Computed values

When Co3Ga2In2 in R-3m is calculated with DFT-PBEsol, the electronic density of states near the Fermi level (within about 0.2 eV) is 0.849 states/eV per atom.